- CdHgSSe in #160, (11-20) surface, 6.5-Å-thick slab: hybrid DFT (HSE06) conduction band minimum below the vacuum level 4.19 eV